Calculated properties

Al2SeS (R3m, rhombohedral)
functional: PBE+D3(BJ)
density ρ: 2.990 g/cc
mean nearest-neighbour (NN) spacing: 2.382 angstrom
unit-cell parameter a: 3.637 angstrom
average distance from the Al site to its 4 nearest neighbors: 2.428 angstrom

Al3P2As (I-4m2, tetragonal)
functional: LDA
density ρ: 2.884 g/cc
mean nearest-neighbour (NN) spacing: 2.376 angstrom
unit-cell parameter a: 3.897 angstrom
cell parameter along the c axis: 16.52 angstrom
average distance from the Al site to its 4 nearest neighbors: 2.386 angstrom

L11 NiCu (R-3m)
functional: GGA-PBEsol
density ρ: 9.424 g/cc
mean nearest-neighbour (NN) spacing: 2.473 angstrom
unit-cell parameter a: 2.473 angstrom
cell parameter along the c axis: 12.20 angstrom
shortest Ni nearest-neighbor distance: 2.473 angstrom

Na2CsScF6 (I4/m, tetragonal)
functional: r²SCAN
density ρ: 3.038 g/cc
mean nearest-neighbour (NN) spacing: 2.200 angstrom
unit-cell parameter a: 6.319 angstrom
cell parameter along the c axis: 9.250 angstrom
average distance from the Na site to its 4 nearest neighbors: 2.649 angstrom

Sc3GaN4 (P4/mmm, tetragonal)
functional: GGA-PBE
density ρ: 4.837 g/cc
mean nearest-neighbour (NN) spacing: 2.193 angstrom
unit-cell parameter a: 3.169 angstrom
cell parameter along the c axis: 8.909 angstrom
average distance from the Ga site to its 6 nearest neighbors: 2.222 angstrom

CdHg3Zn2S6 (P3m1, trigonal)
functional: r²SCAN
density ρ: 6.045 g/cc
mean nearest-neighbour (NN) spacing: 2.444 angstrom
unit-cell parameter a: 4.041 angstrom
cell parameter along the c axis: 20.15 angstrom
average distance from the S site to its 4 nearest neighbors: 2.493 angstrom

Ag2IBr (P4/nmm, tetragonal)
functional: GGA-PBE
density ρ: 6.458 g/cc
mean nearest-neighbour (NN) spacing: 2.878 angstrom
unit-cell parameter a: 4.278 angstrom
cell parameter along the c axis: 11.87 angstrom
average distance from the I site to its 6 nearest neighbors: 3.036 angstrom

PdWSe4 (P2/m, monoclinic)
functional: rev-vdW-DF2
density ρ: 7.901 g/cc
mean nearest-neighbour (NN) spacing: 2.532 angstrom
unit-cell parameter a: 5.589 angstrom
lattice constant b: 3.507 angstrom
cell parameter along the c axis: 6.506 angstrom
conventional-cell β: 92.55 °

L21 LuAu2In, biaxially strained by -1.5% in the (001) plane
functional: r²SCAN
density ρ: 14.07 g/cc
mean nearest-neighbour (NN) spacing: 2.971 angstrom
minimum first-shell distance around Au: 2.971 angstrom
maximum first-shell bond length around gold: 2.971 angstrom
(001) out-of-plane strain: 2.605 %

BeGa2P2S (P-6m2)
functional: r²SCAN
density ρ: 3.520 g/cc
mean nearest-neighbour (NN) spacing: 2.253 angstrom
unit-cell parameter a: 3.752 angstrom
cell parameter along the c axis: 9.380 angstrom
average distance from the Ga site to its 6 nearest neighbors: 2.568 angstrom

GaInN2 (Pm)
functional: GGA-PBEsol
density ρ: 7.912 g/cc
mean nearest-neighbour (NN) spacing: 2.122 angstrom
unit-cell parameter a: 5.533 angstrom
lattice constant b: 3.128 angstrom
cell parameter along the c axis: 7.732 angstrom
conventional-cell β: 90.64 °

Fe2OSe (P4/mmm)
functional: rVV10
remark: not the ground state
density ρ: 6.106 g/cc
mean nearest-neighbour (NN) spacing: 2.136 angstrom
unit-cell parameter a: 3.905 angstrom
cell parameter along the c axis: 3.685 angstrom
average distance from the O site to its 4 nearest neighbors: 1.953 angstrom

W2GeSi (P-6m2, hexagonal)
functional: GGA-PBEsol
density ρ: 12.85 g/cc
mean nearest-neighbour (NN) spacing: 2.516 angstrom
unit-cell parameter a: 3.138 angstrom
cell parameter along the c axis: 7.095 angstrom
average distance from the Ge site to its 6 nearest neighbors: 2.577 angstrom

Zr5S2Se8 (P-3m1)
functional: PBE+D3(BJ)
density ρ: 5.385 g/cc
mean nearest-neighbour (NN) spacing: 2.647 angstrom
unit-cell parameter a: 3.711 angstrom
average distance from the Zr site to its 6 nearest neighbors: 2.656 angstrom

GeGa2Se2Te2 (I-4m2, tetragonal)
functional: r²SCAN
density ρ: 5.989 g/cc
mean nearest-neighbour (NN) spacing: 2.695 angstrom
unit-cell parameter a: 5.551 angstrom
cell parameter along the c axis: 11.25 angstrom
average distance from the Ga site to its 6 nearest neighbors: 2.747 angstrom

MoWN2 (Imm2, orthorhombic)
functional: GGA-PBE
density ρ: 12.46 g/cc
mean nearest-neighbour (NN) spacing: 2.172 angstrom
unit-cell parameter a: 2.871 angstrom
lattice constant b: 5.749 angstrom
cell parameter along the c axis: 4.972 angstrom
average distance from the Mo site to its 6 nearest neighbors: 2.200 angstrom